Formula; Space group; Case; Functional; Remark; Solution energy of Mn relative to bulk Mn and bulk Ti [eV]
Ti2CN; I41/amd; Mn on Ti's site, an ordered alloy; optB86b-vdW on r2SCAN geometries; not checked against measurements; 3.28